DFT results

Formula, System, Method, Remark, Outward kinetic energy left to the Si once it has escaped (estimated after a recoil of 19.06 eV) [eV]
"Si(100)-(2×1), with one H on each dimer atom, then modified (H replaced by Br: 0.8 per nm²)", "recoil ejection of SiBr from the surface, kick along the outward normal to the group SiBr as a whole, which has 3 Si-Si bonds to the surface and whose Si lies 2.08 Å below the highest atom, 1.18 nm² cell at 0 K", r2SCAN molecular dynamics, not checked against measurements, 0.25